Within DFT-HSE06, Na at the Mg position (NaMg) in magnesium monoxide (charge 0, spin 1/2, about Cs symmetry, nucleus: O with 5 Mg at 2.13 to 2.17 Å and 1 Na at 2.23 Å, with the most spin) (remark: HSE06, which gave the structure, may spread the hole too far; its structure isn't quite that of the measured centre) is found to have an isotropic part of the ¹⁷O hyperfine tensor of -30.5 MHz, an axial component of the ¹⁷O hyperfine tensor, (A∥ − A$_{iso}$)/2 of -85.3 MHz, a nuclear quadrupole coupling constant of ¹⁷O of -10.7 MHz, a η of 0.00, a N↑ − N↓ in the atom's Voronoi cell of 0.559 electrons and a local s-channel spin population (PAW-sphere projection) of 0.008 electrons. an Al vacancy near the interface of Si$_3$N$_4$ on the polar faces of Al$_{0.25}$Ga$_{0.75}$N (3.9 Å into the Al0.25Ga0.75N from interface 2, the N face, (000-1), of Al0.25Ga0.75N against Si3N4, at a site bonded to 4 N) was studied in HISS (remark: one site in one model; the defect moves or rebonds away from this site; the same calculation in HSE06 missed its lab check), where its (+3/+1) charge transition level above the VBM of Al$_{0.25}$Ga$_{0.75}$N equals 1.16 eV. Within HSE06-D3(BJ)//r2SCAN+rVV10, the etch step (*O)2Si(OH)2 + H2O(g) → (*O)Si(OH)3 + *OH (H2O breaking the Si-O back bond, with a neighbouring group of the surface as the proton's relay; once the site has reacted with 1 H2O) on amorphous Si$_2$N$_2$O surface with 1.7 NH$_2$/nm², 3.4 OH/nm² and 3.4 NH/nm² (at the Si that starts bonded to O at 1.60, O at 1.63, O at 1.63 and O at 1.63 Å, whose 1.63 Å bond breaks, 1.18 nm² cell) (remark: r2SCAN+rVV10 missed its lab check on barriers; its edge-sharing tetrahedra may be unusually reactive; one patch of a glass that a learned potential made; one site of one small amorphous model; the surface is metastable, as it has a lower form) is found to have an activation energy from the adsorbed state of 1.18 eV, a saddle-point energy relative to the separated-reactant asymptote of 0.43 eV, an E$_a$,rev (from an intermediate) of 0.96 eV and an overall activation barrier ΔE‡ (largest uphill difference between any state and a subsequent one) of 1.18 eV. The band of the rock of CH3 bonded to C (mixed with the wag of CH2 bonded to C and Mo; the lower in wavenumber of 2 such; one mode per cell) at the reacting site after the step O-MoCl4* + BEt3 → O-MoEtCl3* + BEt2Cl (earlier: MoCl5 binds at O-H and loses Cl as HCl) on hydroxylated α-cristobalite SiO$_2$(101) (single silanols, 4.9 OH/nm²) (1.6 nm² cell) was studied in r2SCAN+rVV10 (remark: the product may have lower forms), where its participation of the named motion in the band equals 45 %. Interstitial O (O$_\text{i}$) in cubic yttrium sesquioxide (Ia$\bar{3}$) (net spin 0 μB at charge +2 and 1 μB at charge +1) was studied in DD-r2SCAN (remark: one vibration describes it poorly; such values missed their lab check), where its effective phonon frequency ħΩ for charge state +2 in the +2/+1 configuration coordinate diagram equals 62 meV, its Huang–Rhys factor in charge state +1, starting from the geometry of charge state +2 equals 95 and its effective phonon frequency ħΩ for charge state +1 in the +2/+1 configuration coordinate diagram equals 48 meV. a polar o-phase (Pca21) ZrO$_2$ (100) film with 6 layers of metal ions and vacuum on both sides (polar axis c, 1×2 cell, bare, doped with 1 Ta for Zr and 1 N for O per 51 Å² cell, dopants in the middle layers) was studied in r2SCAN on r2SCAN+rVV10 geometries (remark: not checked against measurements; the doped film is only metastable), where its solution energy, taking up monoclinic TaON and giving off monoclinic ZrO$_2$ equals 0.483 eV per Ta and its absolute change in vacuum-level offset upon doping equals 0.03 eV. Within DD-PBE0 on HSE06 geometries, a F–S defect pair (F$_\text{i}$–S$_\text{O}$) in baddeleyite-type hafnium(IV) oxide (charge 0, spin 1/2, on the O site with 3 Hf at a mean 2.08 Å, about C1 symmetry, nucleus: O with 4 Hf at 2.16 to 2.31 Å, 2.94 Å from the atom with the most spin) (remark: this charge is never the stable one) is found to have an isotropic part of the ¹⁷O hyperfine tensor of -9.85 MHz, an axial component of the ¹⁷O hyperfine tensor, (A∥ − A$_{iso}$)/2 of -3.07 MHz and a N↑ − N↓ in the atom's Voronoi cell of 0.021 electrons. A Ga atom (bonded to 4 O; 3.35 Å from the defect) at an O vacancy (charge 0; the missing O was bonded to 3 Ga; nearest metals Ga at 1.4 Å, Ga at 1.5 Å, Ga at 2.8 Å, Ga at 3.2 Å and Ga at 3.3 Å) in amorphous Ga$_2$O$_3$ was studied in DFT-r2SCAN (remark: such values missed their lab check; a learned potential made the glass), where its gallium-71 quadrupolar coupling C_Q equals 16.3 MHz and its quadrupole asymmetry parameter η equals 0.60. An In atom (bonded to 5 O; 3.38 Å from the defect) at an O vacancy (charge +2; the missing O was bonded to 4 In; nearest metals In at 2.3 Å, In at 2.5 Å, In at 2.6 Å, Zn at 3.2 Å and In at 3.4 Å) in a-In–Ga–Zn–O with cation ratio In:Ga:Zn = 4:2:3 was studied in DFT-r2SCAN (remark: such values missed their lab check, which had only other elements; a learned potential made the glass; the sign means little, as η is near 1), where its ¹¹⁵In nuclear quadrupole coupling constant (C_Q) equals -355 MHz and its quadrupole asymmetry parameter η equals 0.96. A freestanding 2.2 nm (0001) film of niobium disilicide (P6$_2$22) (10 atomic layers, 300 K, current along [11-20]) was studied in PBEsol on rescaled r2SCAN geometries (remark: not checked against measurements), where its Sharvin conductance per width G$_{Sh}$/W at a Fermi-level offset of -0.2 eV equals 10.2 G₀/nm, its Sharvin conductance per width G$_{Sh}$/W at a Fermi-level offset of -0.1 eV equals 10.8 G₀/nm, its Sharvin conductance per width G$_{Sh}$/W at a Fermi-level offset of +0.1 eV equals 10.3 G₀/nm and its Sharvin conductance per width G$_{Sh}$/W at a Fermi-level offset of +0.2 eV equals 9.71 G₀/nm. Within optB86b-vdW on r2SCAN geometries, Li migration by the vacancy mechanism in Ni3Si (Pm-3m) (on Ni's site, paired with a vacancy of Ni) (remark: not checked against measurements) is found to have a solute–vacancy binding energy (positive = attractive) of 0.04 eV. Within r2SCAN+rVV10, one H2 molecule in a-La$_2$Si$_2$O$_7$ (at one cell's lowest site, centred 2.39 Å from the nearest atom of the undisturbed glass, closest contact H to O 2.21 Å) (remark: not checked against measurements; a learned potential made the glass) is found to have an insertion energy (from the gas phase, negative when bound) of 0.08 eV and a ΔZPE of dissolution of 0.13 eV.